First-principles data

a-Si<sub>3</sub>N<sub>4</sub> with 4.3 NH<sub>2</sub>/nm² and 4.3 NH/nm², reaction N-[C4H8O]* + RuCp2 → N-Ru(C5H5)* + [C4H8O]C5H5* (RuCp2 = bis(cyclopentadienyl)ruthenium) at a full inhibitor layer of butanal (bound by butanal → C4H8O*; 0.9 per nm²), lateral cell area 1.16 nm², under 10 Pa of gas
functional: transition-state theory on optB88-vdW//r²SCAN+rVV10
remark: not checked against measurements; a higher saddle may lie on the way; from a constrained structure, not a true saddle; its edge-sharing tetrahedra may be unusually reactive; one patch of a glass that a learned potential made; the slab has a lower form; with estimated vibrations
log k (base 10, k in s⁻¹) for the surface reaction from the adsorbed state at 250 °C: -23.2

methylated amorphous SiO2 (a model of SiOCH), with 2.8 Si-CH3 and 1.4 OH per nm², carrying the product of C-H* + RuO4 → C-(RuO4·H)*, reaction RuO2(OH)(μ-O)* + H2 → RuHO2(μ-O)* + H2O, lateral cell area 1.45 nm², under 10 Pa of gas
functional: transition-state theory on HSE06-D3(BJ)//r²SCAN+rVV10
remark: not checked against measurements; one patch of a glass that a learned potential made; the slab may have a lower form; with estimated vibrations
log k (base 10, k in s⁻¹) for the surface reaction from the adsorbed state at 250 °C: -2.0

amorphous HfO<sub>2</sub> surface bearing 6.7 OH groups per nm², reaction O-[C3H9Si]* + HfCp2Me2 → O-Hf(C5H5)2Me* + [C3H9Si]Me (HfCp2Me2 = bis(cyclopentadienyl)dimethylhafnium) at a full inhibitor layer of (dimethylamino)trimethylsilane (bound by SiMe3(NMe2) + H* → SiC3H9* + C2H7N; 2.5 per nm²), less one molecule per cell,, lateral cell area 1.19 nm², under 10 Pa of gas
functional: transition-state theory on optB88-vdW//r²SCAN+rVV10
remark: not checked against measurements; a higher saddle may lie on the way; an unconfirmed saddle; one patch of a glass that a learned potential made; with estimated vibrations
log k (base 10, k in s⁻¹) for the surface reaction from the adsorbed state at 250 °C: -21.6

bare W(110), reaction [C4H7O]* + Hf(MeCp)2Me(OMe) → Me* + [C4H7O]Hf(MeCp)2(OMe)* (Hf(MeCp)2Me(OMe) = methoxo(methyl)bis(methylcyclopentadienyl)hafnium) at a full inhibitor layer of butanal (bound by butanal → C4H7O* + ½ H2; 4.0 per nm²), less one molecule per cell,, 1.48 nm² cell, gas at 10 Pa
functional: transition-state theory on rev-vdW-DF2//r²SCAN+rVV10
remark: not checked against measurements; from a constrained structure, not a true saddle; with estimated vibrations
log k (base 10, k in s⁻¹) for the surface reaction from the adsorbed state at 250 °C: -0.3

amorphous Al<sub>2</sub>O<sub>3</sub> surface bearing 7.2 OH groups per nm², reaction MoCl5 → MoCl4* + Cl* at a full inhibitor layer of butyl(dimethylamino)dimethylsilane (bound by SiMe2(nBu)(NMe2) + H* → SiC6H15* + C2H7N; 2.7 per nm²), less one molecule per cell,, lateral cell area 1.11 nm², under 10 Pa of gas
functional: transition-state theory on optB88-vdW//r²SCAN+rVV10
remark: not checked against measurements; an unconfirmed saddle; one patch of a glass that a learned potential made; the reference layer relaxed to a lower form; the slab has a lower form; with estimated vibrations
log k (base 10, k in s⁻¹) for the surface reaction from the adsorbed state at 400 °C: 3.1

bare Ru(0001), reaction [C6H6N]* + Ru(PhEt)(Et-chd) → [C6H6N]Ru(PhEt)* + Et-chd (Ru(PhEt)(Et-chd) = (1-ethyl-1,4-cyclohexadiene)(ethylbenzene)ruthenium) at a full inhibitor layer of aniline (bound by aniline → C6H6N* + ½ H2; 1.9 per nm²), less one molecule per cell,, 1.57 nm² cell, gas at 10 Pa
functional: transition-state theory on optB88-vdW//r²SCAN+rVV10
remark: not checked against measurements; from a constrained structure, not a true saddle; with estimated vibrations
log k (base 10, k in s⁻¹) for the surface reaction from the adsorbed state at 250 °C: -16.8

clean TiN(100), reaction MoOCl4 → MoOCl3* + Cl* at a full inhibitor layer of acetylacetone (enol) (bound by Hacac → C5H7O2* + ½ H2; 3.4 per nm²), less one molecule per cell,, lateral cell area 1.78 nm², under 10 Pa of gas
functional: transition-state theory on rev-vdW-DF2//r²SCAN+rVV10
remark: not checked against measurements; from a constrained structure, not a true saddle; its electronic state is in doubt; with estimated vibrations
log k (base 10, k in s⁻¹) for the surface reaction from the adsorbed state at 400 °C: 11.9
log10 of the reverse rate constant in s⁻¹ at 400 °C: 12.7
log10(forward TOF / s⁻¹) at 400 °C, without the back reaction: 4.1

W native oxide, modeled as a-WO<sub>3</sub> with 4.1 OH/nm², reaction O-H* + MoO2Cl2 → O-MoO2Cl* + HCl at a full inhibitor layer of butanethiol (bound by BuSH + OH* → C4H9S* + H2O; 4.1 per nm²), less one molecule per cell,, lateral cell area 1.46 nm², under 10 Pa of gas
functional: transition-state theory on HSE06-D3(BJ)//r²SCAN+rVV10
remark: not checked against measurements; one patch of a glass that a learned potential made; with estimated vibrations
log k (base 10, k in s⁻¹) for the surface reaction from the adsorbed state at 400 °C: 4.1

bare Mo(110) slab, reaction Ru(tmm)(CO)3 → Ru(tmm)(CO)2* + CO* (Ru(tmm)(CO)3 = tricarbonyl(trimethylenemethane)ruthenium) at a full inhibitor layer of pyridine (bound by pyridine → C5H4N* + ½ H2; 4.6 per nm²), lateral cell area 1.54 nm², under 10 Pa of gas
functional: transition-state theory on optB88-vdW//r²SCAN+rVV10
remark: not checked against measurements; from a constrained structure, not a true saddle; with estimated vibrations
log k (base 10, k in s⁻¹) for the surface reaction from the adsorbed state at 250 °C: -17.4

amorphous TiO<sub>2</sub> surface bearing 4.1 OH groups per nm², reaction Hf(OiPr)4 → Hf(OiPr)3* + OiPr* (Hf(OiPr)4 = tetraisopropoxohafnium), lateral cell area 1.46 nm², under 10 Pa of gas
functional: transition-state theory on ωB97M-V//r²SCAN+rVV10
remark: r2SCAN+rVV10 missed its lab check on sticking probabilities; a lower path may exist; one patch of a glass that a learned potential made
log k (base 10, k in s⁻¹) for the surface reaction from the adsorbed state at 250 °C: 5.9

bare Cu(111) slab, reaction Zr(NMe2)4 → Zr(NMe2)3* + NMe2* (Zr(NMe2)4 = tetrakis(dimethylamido)zirconium) at a full inhibitor layer of acetic acid (bound by AcOH → C2H3O2* + ½ H2; 6.7 per nm²), lateral cell area 1.48 nm², under 10 Pa of gas
functional: transition-state theory on optB88-vdW//r²SCAN+rVV10
remark: not checked against measurements; an unconfirmed saddle; the inhibitors move aside, over an unknown barrier; with estimated vibrations
log k (base 10, k in s⁻¹) for the surface reaction from the adsorbed state at 250 °C: -3.3